With PBEsol, we obtain for Te at the Σ5 (210)[001] symmetric tilt grain boundary in fcc Ag (one solute atom per 0.75 nm²) (remark: the same calculation in r2SCAN missed its lab check) a segregation energy at the most stable site, relative to a substitutional site in bulk Ag (negative = favorable segregation) of -0.65 eV.